Simulation summary

Compound	Symmetry	Case	Functional	Remark	Result
a-InGaZnO (In:Ga:Zn = 1:3:6)	-	Zn atom (bonded to 4 O at 1.92 to 2.00 Å), melt-quench model no. 1, without defects	HSE06 on r2SCAN geometries	such values missed their lab check; a learned potential made the glass; the sign means little, as η is near 1	quadrupole coupling C_Q of ⁶⁷Zn -11.1 MHz
OsO4 + H2 → OsO2(OH)2 (addition, gas phase)	-	-	ωB97X-D3(BJ)	-	activation entropy at 298 K and 1 bar (from separated reactants, singlet path) -112.1 J/(mol K); zero-point contribution to the activation enthalpy (from separated reactants, singlet path) 13.0 kJ/mol
SrNi5P3	Cmcm	r2SCAN structure, axes a < c < b	r2SCAN + SOC	-	product ρλ of resistivity and mean free path (constant mean free path, along a) 15.2 ×10⁻¹⁶ Ω m²; product ρλ of resistivity and mean free path (constant mean free path, along b) 29.6 ×10⁻¹⁶ Ω m²; product ρλ of resistivity and mean free path (constant mean free path, along c) 24.8 ×10⁻¹⁶ Ω m²; product ρλ of resistivity and mean free path (constant mean free path, from the conductivity's mean over directions) 21.4 ×10⁻¹⁶ Ω m²
T-phase (P42/nmc) HfO2 (001) film with 6 layers of metal ions and vacuum on both sides	-	2 O replaced with 2 NH per face per 25 Å² surface unit cell, indices based on a 3.6 × 3.6 × 5.2 Å unit cell	r2SCAN+rVV10	not checked against measurements; it may have no barrier to the lower form; only metastable	mean bond length of NH bound to 2 cations (at the surface) 2.10 Å; mean Bader charge of NH bound to 2 cations (at the surface) -1.18 e; mean bond length of O bound to 4 cations (at the surface) 2.21 Å; mean Bader charge of O bound to 4 cations (at the surface) -1.33 e
sapphire (Al2O3)	-	carbon–carbon defect pair (C_O–C_O), charge -1, C1 symmetry, atom: the other of the defect's two C, with 1 C and 4 Al as neighbours	DFT (r2SCAN)	-	single-atom (Einstein) wavenumber (stiffest axis, with all other atoms held) 908 cm-1; single-atom (Einstein) wavenumber (middle axis, with all other atoms held) 752 cm-1; single-atom (Einstein) wavenumber (softest axis, with all other atoms held) 597 cm-1
a-InGaZnO (In:Ga:Zn = 4:1:1)	-	O atom (bonded to 2 In, 1 Ga and 1 Zn at 1.96 to 2.10 Å), melt-quench model no. 4, without defects	DFT (r2SCAN)	such values missed their lab check; a learned potential made the glass	quadrupole coupling C_Q of ¹⁷O -2.24 MHz; field-gradient asymmetry η 0.30
Zn solute at the Σ11 (332)/[1-10] symmetrical tilt grain boundary of bcc Mo	-	most compressed Mo substitutional site, solute coverage 1/0.93 nm⁻²	DFT (r2SCAN)	this method missed its lab check	segregation energy from a substitutional site in bulk Mo (negative if bound) 0.27 eV
Ru	P63/mmc	surface step with line direction [-12-10] on the (10-10) plane, one-layer step derived from non-reconstructed vicinal (40-41), 16.9 Å terraces capped by a narrowly spaced plane pair, energetically preferred edge termination at the PBEsol level, its lowest-coordination site being Ru with 8 nearest neighbors	DFT (PBEsol)	the same calculation in r2SCAN+rVV10 missed its lab check	step formation energy per period 262 meV; step formation energy per length 97.4 meV/Å
O on N's site beside a vacancy of N in free-standing monolayer h-BN	-	-	hybrid DFT (HSE06)	depends on the cell's size; not checked against measurements	formation energy when neutral (from O2 gas and N2 gas) 6.39 eV
an isolated pair of neutral Sn and Bi atoms	-	lowest electronic state found, spin-unrestricted	scalar-relativistic r2SCAN	-	net number of unpaired spins (1 Å apart) 1; net number of unpaired spins (1.1 Å apart) 1; net number of unpaired spins (1.2 Å apart) 1; net number of unpaired spins (1.3 Å apart) 1; net number of unpaired spins (1.4 Å apart) 1; net number of unpaired spins (1.5 Å apart) 1
a 5-atom Ir cluster on monolayer MoSe2	-	unreacted with the surface	DFT (PBEsol)	the same calculation in r2SCAN+rVV10 missed its lab check	energy of the heaped or upright form less the flat-lying form -1.62 eV
quartz (SiO2)	P3221	fluorine–tin defect pair (F_i–Sn_Si), charge 0, spin 1/2, about C1 symmetry, nucleus: Si with 4 O at 1.60 to 1.62 Å, 3.98 Å from the atom with the most spin	r2SCAN on HSE06 geometries	HSE06, which gave the structure, may spread the hole too far; the isotropic part lacks core polarization	isotropic ²⁹Si hyperfine coupling a 1.14 MHz; axial ²⁹Si hyperfine coupling b (A∥ = a + 2b) -0.18 MHz
CuAu-I ordered InGaAs2	P-4m2	vacancy of As next to a vacancy of In, an ordered alloy, in its lowest form at each charge	DFT (r2SCAN)	not checked against measurements	lowest principal value of the elastic dipole (positive if it expands the crystal) (charge 0) -7.1 eV; middle principal value of the elastic dipole (positive if it expands the crystal) (charge 0) -2.0 eV; highest principal value of the elastic dipole (positive if it expands the crystal) (charge 0) 0.8 eV
alpha-quartz GeO2	P3121	interstitial H, with the pure elements as reservoirs	hybrid DFT (HSE06)	not checked against measurements	formation energy with Fermi level in mid gap -0.54 eV; most stable charge with Fermi level in mid gap 1 e; formation energy with Fermi level at valence band top (charge +1) -3.47 eV; formation energy with Fermi level at valence band top (charge -1) 6.77 eV
gas-phase dissociative ionization e⁻ + SnMe3Ph → SnMe2Ph⁺ + CH3 + 2 e⁻	-	-	B2GP-PLYP-D3(BJ)//ωB97X-D3(BJ)	not checked against measurements	thermochemical threshold energy at 0 K 8.95 eV
C6H6 on Si-terminated C54-TiSi2(111)	-	-	rev-vdW-DF2	this method missed its lab check on binding energies	harmonic free energy of adsorption at 10 Pa (200 °C) 0.63 eV; harmonic free energy of adsorption at 10 Pa (300 °C) 0.84 eV; harmonic free energy of adsorption at 10 Pa (400 °C) 1.05 eV
free pair of neutral calcium and krypton atoms	-	in the lowest electronic state located	scalar-relativistic r2SCAN	-	highest occupied orbital energy (0.25 Å apart) -4.15 eV; highest occupied orbital energy (0.3 Å apart) -3.82 eV; highest occupied orbital energy (0.35 Å apart) -3.61 eV; highest occupied orbital energy (0.4 Å apart) -3.16 eV; highest occupied orbital energy (0.45 Å apart) -5.38 eV; highest occupied orbital energy (0.5 Å apart) -5.11 eV
a regular Si-Si bond near the interface of SiO2 on relaxed Si0.25Ge0.75(001)	-	0.7 Å into the Si0.25Ge0.75 from interface 2, total charge +1, reaction: Si-H-Si → Si-Si + H on a nearby anion	hybrid DFT (HSE06)	one path at one site in one model; the products have a lower arrangement; not checked against measurements	reverse barrier 1.39 eV; reaction energy (final less initial state) 0.47 eV
a-In-Ga-Zn-O (In:Ga:Zn = 2:2:1) containing an H_i defect	-	168-atom model no. 1	DD-PBE0 + transition-state theory with r2SCAN prefactors	a learned potential made the glass; the activation energy is too high, to judge by measurements	log10 of the defect's diffusivity in cm²/s (charge +1, at 100 °C) -18.2; log10 of the defect's diffusivity in cm²/s (charge +1, at 200 °C) -14.5; log10 of the defect's diffusivity in cm²/s (charge +1, at 300 °C) -12.1; log10 of the defect's diffusivity in cm²/s (charge +1, at 400 °C) -10.5
reaction Ru(acac)(CO)* → Ru(CO)* + acac* on Ru/Si-terminated CsCl-type RuSi(110)	-	acac: acetylacetonate	RPBE//rev-vdW-DF2	the top lies below the separated reactants or products	activation barrier from the adsorbed reactant 0.77 eV
gas-phase dissociation InMe3(PH3)⁻ (in loosely held pieces) → InMe2(PH3)⁻ (as loosely held pieces) + CH3	-	-	ωB97M-V//ωB97X-D3(BJ)	not checked against measurements	dissociation energy at 0 K 1.72 eV
free pair of neutral boron and cesium atoms	-	head-on approach along the lowest potential curve found, at the stated c.m. energy	scalar-relativistic CCSD(T)	not checked against measurements; the basis may hold a barely bound electron too tightly	distance of closest approach (at 1000 eV) 0.4161 Å
dissociative electron attachment to gas-phase HfCl2(NH2)2 yielding Cl⁻ and HfCl(NH2)2	-	-	ωB97M-V//ωB97X-D3(BJ)	not checked against measurements	thermochemical threshold energy at 0 K 1.82 eV
amorphous Al2O3 layer between (001)-oriented TaN electrodes with an additional 4.8 oxygen atoms per square nanometre	-	mean line of the regular Al atoms 3 to 5.5 Å from the metal in the amorphous Al2O3 in a stack	r2SCAN ΔSCF	one small model of the interface; the stack has a lower, rebuilt form; the oxide's binding energies are probably too high	core-level Al 2p binding energy (from the Fermi level, calibrated to one measured line) 75.40 eV
the reaction OCHC(O)O* → CHC(O)O* + O* on Cu(111)	-	-	optB88-vdW//rev-vdW-DF2	not checked against measurements	reaction energy (each species adsorbed separately) 1.04 eV
dissociative attachment of a free electron to GeF2Cl2 (gas phase, products GeFCl2⁻ and F)	-	-	CCSD(T)//ωB97X-D3(BJ)	not checked against measurements	thermochemical threshold energy at 0 K 1.47 eV
a-InGaZnO (In:Ga:Zn = 4:2:3)	-	metal with the most spin at an O vacancy (charge +1)	LAK on r2SCAN geometries	not checked against measurements; a learned potential made the glass; the isotropic part lacks core polarization; such forms are almost never the stable ones; some sites may ionize in a larger cell	isotropic ⁶⁹Ga hyperfine coupling (mean over 8 sites where that is Ga) 1807 MHz; isotropic ⁶⁹Ga hyperfine coupling (lowest of 8 sites where that is Ga) 567 MHz; isotropic ⁶⁹Ga hyperfine coupling (highest of 8 sites where that is Ga) 2942 MHz; scatter (1σ) of the isotropic ⁶⁹Ga hyperfine coupling (over 8 sites where that is Ga) 799 MHz
antipolar orthorhombic (Pbca) Hf0.5Zr0.5O2 with Ti on 6.25% of the cation sites	-	clamped to the polar phase's (001) plane at -3% biaxial strain, in its own lowest orientation, one quasi-random Hf15Zr15Ti2O64 cell	r2SCAN+rVV10	not checked against measurements	energy relative to the polar Pca21 film -87.2 meV per formula unit
an O vacancy holding one H in amorphous In-Zn oxide (In:Zn = 5:1)	-	-	hybrid DFT (HSE06)	a learned potential made the glass; not checked against measurements; the RPA puts such levels lower in energy; leaves out sites that trap nothing; some of its traps are shallow in r2SCAN, and may ionise in a larger cell	standard deviation over sites of the transition level (+1/-1) 0.30 eV; standard deviation over sites of the transition level (+1/-1, after any downhill hop at each charge) 0.23 eV
the reaction Al(N(CH3)2)2* + TaCl5* → Al(N(CH3)2)2Cl* + TaCl4* on Al-terminated Al3Ta(110)	-	-	harmonic transition-state theory on RPBE//rev-vdW-DF2	the program warned about an electronic state	log10 of the backward rate constant in s⁻¹ (300 °C, per site at unit coverages) -1.5
a stack of amorphous SiO2 on amorphous InGaZnO4 (model 2)	-	interface 2	hybrid DFT (HSE06)	one small model of the interface; this method missed its lab check	valence band offset (VBM of amorphous InGaZnO4 less that of amorphous SiO2) 0.73 eV; conduction band offset (CBM of amorphous SiO2 less that of amorphous InGaZnO4) 4.12 eV
reaction HfCl3(NH2)(g) + e⁻ → HfCl3(g) + NH2⁻(g)	-	-	CCSD(T)//ωB97X-D3(BJ)	not checked against measurements	thermochemical threshold energy at 0 K 3.90 eV